DFT results

Formula & Symmetry & System & Theory & Remark & Result \\
\hline
hexagonal Rh₆SrAs₄ & P6̄m2, no. 187 & antimony replacing arsenic (Sb_{As}) (9-fold site), sublattice concentration 1/12 & HSE06 hybrid DFT & - & density of states N(E) averaged over approximately EF ± 0.4 eV 0.358 states/eV per atom \\
monoclinic Al₂GaCa₂ & C2/m, no. 12 & lithium replacing gallium (Li_{Ga}), sublattice concentration 1/6 & HSE06 hybrid DFT & - & density of states N(E) averaged over approximately EF ± 0.4 eV 0.408 states/eV per atom \\
orthorhombic iron pernitride (FeN₂) & Pnnm, no. 58 & - & r2SCAN meta-GGA & - & density of states N(E) averaged over approximately EF ± 0.4 eV 0.731 states/eV per atom \\
tetragonal PdCoLa₂C & P4/mmm, no. 123 & - & TPSS & - & density of states N(E) averaged over approximately EF ± 0.4 eV 0.546 states/eV per atom \\
τ-manganese aluminum & P4/mmm, no. 123 & antimony replacing manganese (Sb_{Mn}), sublattice concentration 1/16 & HSE06 hybrid DFT & - & density of states N(E) averaged over approximately EF ± 0.4 eV 0.394 states/eV per atom; DOS spin polarization near EF -23.77 %; net spin magnetic moment per cell 55.92 μ_B; maximum spin magnetic moment on a single atom 4.131 μ_B \\
tetragonal Ni₆VSi & P4/mmm, no. 123 & - & HSE06 hybrid DFT & - & density of states N(E) averaged over approximately EF ± 0.4 eV 0.505 states/eV per atom \\
rhombohedral Al₃PdZr₂ & R3̄m, no. 166 & - & MS-PBEl & - & density of states N(E) averaged over approximately EF ± 0.4 eV 0.827 states/eV per atom \\
Ca2Pd3Sb2 & C2/m & neutral Pd vacancy (6-fold site), 28-atom cell & DFT (PBEsol) & - & density of states N(E) averaged over approximately EF ± 0.4 eV 0.445 states/eV per atom \\
orthorhombic Mn₂Ge & Fmmm, no. 69 & - & r2SCAN meta-GGA & doubtful: the average over energy may be far from the value at the Fermi level itself, and can even change the other way & density of states N(E) averaged over approximately EF ± 0.4 eV 0.652 states/eV per atom \\
orthorhombic CuIrB & Fdd2, no. 43 & - & MS-PBEl & - & density of states N(E) averaged over approximately EF ± 0.4 eV 0.228 states/eV per atom \\
LaIrO4 & P21/c & - & DFT (PBEsol) & - & density of states N(E) averaged over approximately EF ± 0.4 eV 0.646 states/eV per atom \\
MgYAu2 & P4/mmm & - & r²SCAN+SOC & - & density of states N(E) averaged over approximately EF ± 0.4 eV 0.455 states/eV per atom \\
B2 RuV & Pm3̄m, no. 221 & lutetium replacing vanadium (Lu_{V}), doped with 12.5% lutetium & DFT (PBEsol) & - & density of states N(E) averaged over approximately EF ± 0.4 eV 1.263 states/eV per atom \\
monoclinic In₄PdSr & P2₁/m, no. 11 & calcium replacing strontium (Ca_{Sr}), sublattice concentration 1/4 & WC & doubtful & density of states N(E) averaged over approximately EF ± 0.4 eV 0.399 states/eV per atom \\
Nb4ZnC2P & P-6m2 & Au substituting for Zn, 1 in 4 & HSE12 & - & density of states N(E) averaged over approximately EF ± 0.4 eV 0.216 states/eV per atom \\
orthorhombic NiZr₃O & Cmcm, no. 63 & germanium replacing nickel (Ge_{Ni}), sublattice concentration 1/6 & HSE06 hybrid DFT & - & density of states N(E) averaged over approximately EF ± 0.4 eV 0.489 states/eV per atom \\
tetragonal Au₆MgGe & P4/mmm, no. 123 & tin replacing germanium (Sn_{Ge}), sublattice concentration 1/4 & DFT (PBEsol) & - & density of states N(E) averaged over approximately EF ± 0.4 eV 0.361 states/eV per atom \\
Ti5Ni4P4 & P-1 & Pt substituting for Ni, 1 in 8 & DFT (PBEsol) & doubtful: it relaxed to a cell whose proportions differ from the given one's by over 8% & density of states N(E) averaged over approximately EF ± 0.4 eV 0.666 states/eV per atom \\
trigonal La₂CaTe₃ & P3̄m1, no. 164 & neutral lanthanum interstitial (Laᵢ), 24 atoms per supercell & r²SCAN+SOC & - & density of states N(E) averaged over approximately EF ± 0.4 eV 0.562 states/eV per atom \\
W4Mo3CrC8 & Amm2 & - & DFT (PBEsol) & - & density of states N(E) averaged over approximately EF ± 0.4 eV 0.215 states/eV per atom \\
rhombohedral IrSr₆Ba₈ & R3̄, no. 148 & neutral strontium monovacancy (V_{Sr}), 30 atoms per supercell & r²SCAN+SOC & - & density of states N(E) averaged over approximately EF ± 0.4 eV 1.251 states/eV per atom \\
orthorhombic Pt₂Sc₃Mg & Pmc2₁, no. 26 & neutral magnesium-on-platinum antisite defect (Mg_{Pt}) (next to 4 Mg and 5 Sc), 24 atoms per supercell & optB88-vdW & - & density of states N(E) averaged over approximately EF ± 0.4 eV 0.818 states/eV per atom \\
La4SnAsS2 & P2/m & Si substituting for As, 1 in 4 & r²SCAN+SOC & - & density of states N(E) averaged over approximately EF ± 0.4 eV 0.313 states/eV per atom \\
orthorhombic Cd₂Ba & Imma, no. 74 & - & vdW-DF3-opt1 & - & density of states N(E) averaged over approximately EF ± 0.4 eV 0.798 states/eV per atom \\